Calculated properties

r2SCAN meta-GGA predicts that La6 Mg23 Se1 (Fm-3m) has a mean Bader charge on lanthanum atoms of 1.09 e, a mean Bader charge on magnesium atoms of -0.22 e and a mean Bader charge on selenium atoms of -1.52 e. r2SCAN+rVV10 gives Ce2 Cs1 Te6 (Amm2) a mean Bader charge on cesium atoms of 0.78 e, a mean Bader charge on cerium atoms of 1.66 e and a mean Bader charge on tellurium atoms of -0.68 e. r2SCAN meta-GGA gives La1 N1 Si1 Tc1 (P4/nmm) a mean Bader charge on lanthanum atoms of 1.79 e, a mean Bader charge on technetium atoms of -0.31 e, a mean Bader charge on silicon atoms of 0.58 e and a mean Bader charge on nitrogen atoms of -2.06 e. r2SCAN+rVV10 gives Bi1 Sc4 Te3 (Cmmm) a mean Bader charge on bismuth atoms of -1.62 e, a mean Bader charge on scandium atoms of 1.52 e and a mean Bader charge on tellurium atoms of -1.49 e. r2SCAN+U gives Mn1 O4 Rh1 (I4_1md) a mean Bader charge on manganese atoms of 2.05 e, a mean Bader charge on rhodium atoms of 1.73 e and a mean Bader charge on oxygen atoms of -0.94 e. r2SCAN meta-GGA gives P1 Pd5 Ta1 (P4/mmm) a mean Bader charge on tantalum atoms of 1.61 e, a mean Bader charge on palladium atoms of -0.30 e and a mean Bader charge on phosphorus atoms of -0.11 e. r2SCAN meta-GGA gives Au2 Mg3 Pd1 Sc3 (P-62m) a mean Bader charge on scandium atoms of 1.56 e, a mean Bader charge on magnesium atoms of 1.45 e, a mean Bader charge on palladium atoms of -3.32 e and a mean Bader charge on gold atoms of -2.85 e. r2SCAN+U+rVV10 predicts that Ba1 Fe1 I4 (I4_122) has a mean Bader charge on barium atoms of 1.53 e, a mean Bader charge on iron atoms of 1.05 e and a mean Bader charge on iodine atoms of -0.64 e. r2SCAN+rVV10 gives BaCaMgSbP (Cmc21) a mean Bader charge on barium atoms of 1.32 e, a mean Bader charge on calcium atoms of 1.40 e, a mean Bader charge on magnesium atoms of 1.55 e, a mean Bader charge on antimony atoms of -2.12 e and a mean Bader charge on phosphorus atoms of -2.15 e. r2SCAN meta-GGA gives Fe1 Mn1 (P4/nmm) a mean Bader charge on manganese atoms of 0.10 e and a mean Bader charge on iron atoms of -0.10 e. r2SCAN meta-GGA predicts that Al1 Sn3 Y4 (Pmm2) has a mean Bader charge on yttrium atoms of 1.53 e, a mean Bader charge on aluminum atoms of -0.90 e and a mean Bader charge on tin atoms of -1.73 e. r2SCAN meta-GGA predicts that Ag2InAl (P4/mmm) has a mean Bader charge on silver atoms of -0.54 e, a mean Bader charge on indium atoms of 0.12 e and a mean Bader charge on aluminum atoms of 0.97 e. r2SCAN meta-GGA predicts that platinum monoboride (P-1) has a mean Bader charge on platinum atoms of -0.37 e and a mean Bader charge on boron atoms of 0.37 e. r2SCAN+U gives Al2 Mn1 O6 Ti1 (R3) a mean Bader charge on manganese atoms of 1.55 e, a mean Bader charge on aluminum atoms of 2.59 e, a mean Bader charge on titanium atoms of 2.36 e and a mean Bader charge on oxygen atoms of -1.52 e. r2SCAN meta-GGA predicts that In3 K2 (I4/mmm) has a mean Bader charge on potassium atoms of 0.75 e and a mean Bader charge on indium atoms of -0.50 e. r2SCAN meta-GGA gives NiPt4Zn3 (I4/mmm) a mean Bader charge on nickel atoms of 0.43 e, a mean Bader charge on platinum atoms of -0.61 e and a mean Bader charge on zinc atoms of 0.67 e. r2SCAN meta-GGA gives Cu1 Sr1 Zn3 (Cmcm) a mean Bader charge on strontium atoms of 1.38 e, a mean Bader charge on copper atoms of -0.60 e and a mean Bader charge on zinc atoms of -0.26 e. r2SCAN meta-GGA gives tricopper silicide (Cmmm) a mean Bader charge on copper atoms of -0.01 e and a mean Bader charge on silicon atoms of 0.04 e. r2SCAN meta-GGA predicts that Yb2CuGe6 (C2/m) has a mean Bader charge on ytterbium atoms of 1.42 e, a mean Bader charge on copper atoms of -0.24 e and a mean Bader charge on germanium atoms of -0.43 e. r2SCAN meta-GGA predicts that neodymium disulfide (P2_1/c) has a mean Bader charge on neodymium atoms of 1.96 e and a mean Bader charge on sulfur atoms of -0.98 e. r2SCAN meta-GGA predicts that Al2 Ta1 (Cmcm) has a mean Bader charge on tantalum atoms of -0.68 e and a mean Bader charge on aluminum atoms of 0.34 e. r2SCAN meta-GGA gives B2 Fe1 V2 (P4/mbm) a mean Bader charge on vanadium atoms of 1.18 e, a mean Bader charge on iron atoms of -0.09 e and a mean Bader charge on boron atoms of -1.14 e. r2SCAN+rVV10 gives Ba4 P3 (Pbam) a mean Bader charge on barium atoms of 1.27 e and a mean Bader charge on phosphorus atoms of -1.69 e. r2SCAN+rVV10 gives Br1 Pt1 Te2 (C2/m) a mean Bader charge on platinum atoms of -0.54 e, a mean Bader charge on tellurium atoms of 0.51 e and a mean Bader charge on bromine atoms of -0.48 e.